Formula; Space group; Case; Functional; Remark; DSS [MHz]; Unsigned ZFS E value (electron spin dipolar term only) [MHz]
4H-SiC; P63mc; Mg_Si–C_Si center, 4H host, one h and one k site of the Si sublattice, +1 charge state, spin-3/2, near-Cs symmetry; HSE06; "such values missed their lab check; not corrected for spin contamination; values under 150 MHz may be the supercell's"; 551; 64
Al1 N1; -; N_i–B_Al center, charge state +1, S = 1, approximately Cs symmetry; PBEsol on HSE06 geometries; "such values missed their lab check; the ground state is unsure; not corrected for spin contamination; values under 150 MHz may be the supercell's"; 14182; 112
C; Fd-3m; Be_C–Al_C center, +1 charge state, spin-1, near-C_3v symmetry; HSE06; "such values missed their lab check; not corrected for spin contamination"; 1609; 0.00